GGA-PBEsol run on KLiHgTe2 [I-4m2] finished: lowest optical phonon at the zone centre (negative if imaginary) = 48.31 cm⁻¹
r²SCAN run on SrHgSn [P63mc], -1% uniaxial strain along [0001] finished: lowest optical phonon at the zone centre (negative if imaginary) = 47.19 cm⁻¹
rVV10 run on PtPdTe4 [P21/c] finished: lowest optical phonon at the zone centre (negative if imaginary) = 52.82 cm⁻¹
GAM run on BaMgTl2Cl6 [R-3], on the lattice of SrMgTl2Cl6 finished: lowest optical phonon at the zone centre (negative if imaginary) = 19.34 cm⁻¹, mean electronic relative permittivity = 3.195, long-wavelength refractive index (mean over directions) = 1.787, birefringence (extraordinary less ordinary index) = -0.045
GGA-PBEsol run on cotunnite-type MgH2 finished: lowest optical phonon at the zone centre (negative if imaginary) = 133.7 cm⁻¹
GGA-PBEsol run on RuNiRh [I4mm] finished: lowest optical phonon at the zone centre (negative if imaginary) = 171.6 cm⁻¹, resistivity from phonons at 300 K (in the basal plane) = 10.29 μΩ cm, resistivity from phonons at 300 K (along c) = 13.55 μΩ cm, electron-phonon coupling constant λ = 0.413, electrons' mean free path at 300 K = 4.972 nm
GGA-PBEsol run on MgCd5Te6 [C222], +3% shear strain between [010] and [001] finished: lowest optical phonon at the zone centre (negative if imaginary) = 33.79 cm⁻¹
r²SCAN run on fluorite-type PtAl2, +2.25% shear strain between [001] and [110] finished: lowest optical phonon at the zone centre (negative if imaginary) = 234.1 cm⁻¹
r²SCAN run on SrPdTe [F-43m], on the lattice of CaPdTe finished: lowest optical phonon at the zone centre (negative if imaginary) = 106.6 cm⁻¹
GGA-PBEsol run on V2MoCr [Fm-3m] finished: lowest optical phonon at the zone centre (negative if imaginary) = 244.2 cm⁻¹
EAM (force field) run on TaW5 [Cmmm], -2.4% uniaxial strain along [001] finished: lowest optical phonon at the zone centre (negative if imaginary) = 123.7 cm⁻¹
DFT-LDA run on MgYAuAg [F-43m] finished: lowest optical phonon at the zone centre (negative if imaginary) = 68.75 cm⁻¹
GGA-PBEsol run on Ga4SnSb2Te [I-42m], at 8 GPa finished: lowest optical phonon at the zone centre (negative if imaginary) = 18.47 cm⁻¹
PET-OMat-S (machine-learned potential) run on Cu2NiZrO4 [P2/m] finished: lowest optical phonon at the zone centre (negative if imaginary) = 29.49 cm⁻¹
GGA-PBEsol run on La2InSi [Amm2] finished: lowest optical phonon at the zone centre (negative if imaginary) = 80.08 cm⁻¹, electron-phonon coupling constant λ = 0.529, electrons' mean free path at 300 K = 2.379 nm
r²SCAN run on Zn2CdS2Se [Cmc21] finished: lowest optical phonon at the zone centre (negative if imaginary) = 51.17 cm⁻¹, mean electronic relative permittivity = 5.747, long-wavelength refractive index (mean over directions) = 2.397
r²SCAN run on PdGa2 [I4/mcm] finished: lowest optical phonon at the zone centre (negative if imaginary) = 62.68 cm⁻¹
SevenNet-0 (machine-learned potential) run on BaAuSi3 [I4mm] finished: lowest optical phonon at the zone centre (negative if imaginary) = 52.05 cm⁻¹
HSE06+D3(BJ) run on ZrSn3S7Se [P3m1], +1.12% shear strain between [11-20] and [1-100] finished: lowest optical phonon at the zone centre (negative if imaginary) = 22.34 cm⁻¹
GGA-PBEsol run on CaGeO3 perovskite [Pnma], -2.25% biaxial strain in the (100) plane, other dimensions held finished: lowest optical phonon at the zone centre (negative if imaginary) = 150.4 cm⁻¹, mean electronic relative permittivity = 4.381, long-wavelength refractive index (mean over directions) = 2.093
GGA-PBEsol run on Al2B3N5 [I-4m2] finished: lowest optical phonon at the zone centre (negative if imaginary) = 207.7 cm⁻¹
r2SCAN+D3(BJ) run on BaSrMgB2O6 [Cm] finished: lowest optical phonon at the zone centre (negative if imaginary) = 87.18 cm⁻¹, mean electronic relative permittivity = 3.151, long-wavelength refractive index (mean over directions) = 1.775
vdW-DF2 run on Na2MgSbH [P4/mmm] finished: lowest optical phonon at the zone centre (negative if imaginary) = -473.2 cm⁻¹
HSE run on LaPd5Al2 [I4/mmm] finished: lowest optical phonon at the zone centre (negative if imaginary) = 78.38 cm⁻¹